crystal, space group, functional, result, measured
orthorhombic K₂CdTe₂ (potassium cadmium telluride), "Ibam, #72", r2SCAN+rVV10, mass density 3.96 g/cm3; E_hull (compound itself excluded from the hull) -25 meV atom⁻¹; cohesive energy (E_coh) 2.66 eV atom⁻¹, -
rhombohedral KInTe₂ (potassium indium telluride), "R-3m, #166", r2SCAN+rVV10, mass density 5.08 g/cm3; E_hull (compound itself excluded from the hull) 108 meV atom⁻¹; cohesive energy (E_coh) 2.92 eV atom⁻¹, -
orthorhombic AlBa₆In₅K₆P₁₂, "P2₁2₁2, #18", r2SCAN+rVV10, mass density 3.72 g/cm3; E_hull (compound itself excluded from the hull) 36 meV atom⁻¹; cohesive energy (E_coh) 3.43 eV atom⁻¹, -
rhombohedral Rb₂Ir₃O₈ (rubidium iridium oxide), "R-3m, #166", r2SCAN, mass density 6.92 g/cm3; E_hull (compound itself excluded from the hull) 69 meV atom⁻¹; cohesive energy (E_coh) 4.56 eV atom⁻¹; DOS at EF 0.29 per eV per atom, -
Zr9Ta2C10O2, P-3m1, r2SCAN, mass density 7.71 g/cm3; cohesive energy (E_coh) 7.75 eV atom⁻¹; DOS at EF 0.209 per eV per atom, -
orthorhombic CrW₂N₃ (chromium tungsten nitride), "Cmcm, #63", r2SCAN, mass density 12.52 g/cm3; E_hull (compound itself excluded from the hull) 136 meV atom⁻¹; cohesive energy (E_coh) 6.10 eV atom⁻¹; DOS at EF 0.28 per eV per atom, -
rucklidgeite (Bi₂PbTe₄), -, r2SCAN+rVV10, mass density 7.78 g/cm3; E_hull (compound itself excluded from the hull) -2 meV atom⁻¹; cohesive energy (E_coh) 2.94 eV atom⁻¹, density 7.92 g/cm³ (trigonal)
CuAu-ordered AgInSe2, P-4m2, r2SCAN+rVV10, mass density 5.74 g/cm3; E_hull (compound itself excluded from the hull) 12 meV atom⁻¹; cohesive energy (E_coh) 3.29 eV atom⁻¹, "AgInSe2 (I-42d): cohesive energy 3.122 eV per atom (mass spectrometry); AgInSe2 (chalcopyrite, I-42d): density 5.8 g/cm³"
tetragonal AlLiMg₄O₈Zn₂, "I4/mmm, #139", r2SCAN+rVV10, mass density 4.45 g/cm3; E_hull (compound itself excluded from the hull) 30 meV atom⁻¹; cohesive energy (E_coh) 5.08 eV atom⁻¹, -
La2Si2O7, P-1, r2SCAN, mass density 4.91 g/cm3; cohesive energy (E_coh) 6.80 eV atom⁻¹, "La2Si2O7 (monoclinic, P21/c): density 4.85 g/cm³"
HgSc2Se4, Fd-3m, r2SCAN, mass density 5.58 g/cm3; E_hull (compound itself excluded from the hull) 5 meV atom⁻¹; cohesive energy (E_coh) 4.14 eV atom⁻¹, -
MoSi7Se8S7Cl, P1, optB88-vdW, mass density 3.24 g/cm3; E_hull (compound itself excluded from the hull) 129 meV atom⁻¹, -
monoclinic GeK₃Po₃, "C2/c, #15", r2SCAN+rVV10, mass density 5.00 g/cm3; E_hull (compound itself excluded from the hull) -23 meV atom⁻¹; cohesive energy (E_coh) 2.81 eV atom⁻¹, -
triclinic Mg₅O₂₈Si₈Sr₇, "P1, #1", r2SCAN, mass density 3.58 g/cm3; E_hull (compound itself excluded from the hull) 27 meV atom⁻¹; cohesive energy (E_coh) 6.07 eV atom⁻¹, -
monoclinic Co₂Hf₂Na₅O₂₄TlV₆, "C2/c, #15", r2SCAN+U, mass density 4.82 g/cm3; E_hull (compound itself excluded from the hull) -3 meV atom⁻¹, -
Heusler YCu2In, Fm-3m, r2SCAN, mass density 7.66 g/cm3; E_hull (compound itself excluded from the hull) 42 meV atom⁻¹; cohesive energy (E_coh) 3.94 eV atom⁻¹; DOS at EF 0.33 per eV per atom, -